First-principles data

* SiGe (F-43m) with Ga on 1.56% of the Ge sites (3.7×10²⁰ cm⁻³), ordered alloy, periodic array of neutral dopants, at the undoped r2SCAN lattice, no spin-orbit coupling: LAK on r2SCAN geometries (remark: not checked against measurements) cell volume times rms matrix element of the dopant potential between valence states separated by 0.49 Å⁻¹ and lying 0.26 eV from the band edge 49 eV Å³
* phosphorus-doped 2H-MoS2 (P63/mmc) at a doping level of 3.7×10²⁰ atoms/cm³ (1% S-site substitution), layered bulk, neutral dopants in a periodic supercell, undoped r2SCAN+rVV10 lattice parameters, without SOC: LAK on r2SCAN+rVV10 geometries (remark: not checked against measurements) cell volume times rms matrix element of the dopant potential between valence states separated by 0.46 Å⁻¹ and lying 0.31 eV from the band edge 130 eV Å³
* phosphorus-doped 2H-WS2 (P63/mmc) at a doping level of 7.7×10²⁰ atoms/cm³ (2.08% S-site substitution), layered bulk, neutral dopants in a periodic supercell, undoped r2SCAN+rVV10 lattice parameters, without SOC: LAK on r2SCAN+rVV10 geometries (remark: not checked against measurements) cell volume times rms matrix element of the dopant potential between valence states separated by 0.66 Å⁻¹ and lying 0.67 eV from the band edge 95 eV Å³
* SiGe (F-43m) with Al on 3.7% of the Ge sites (8.7×10²⁰ cm⁻³), ordered alloy, periodic array of neutral dopants, at the undoped r2SCAN lattice, no spin-orbit coupling: LAK on r2SCAN geometries (remark: not checked against measurements) cell volume times rms matrix element of the dopant potential between valence states separated by 0.65 Å⁻¹ and lying 0.43 eV from the band edge 40 eV Å³